Simulation summary

Crystal & Space group & Functional & Interband ε2 (0.5 eV) & Interband ε2 (0.75 eV) & Interband ε2 (1 eV) & Interband ε2 (1.25 eV) & Interband ε2 (1.5 eV) & Interband ε2 (2 eV) \\
\hline
Ru3PtAl4 & Pmmm & r²SCAN & 54 & 34 & 16 & 8.9 & 6.7 & 9.4 \\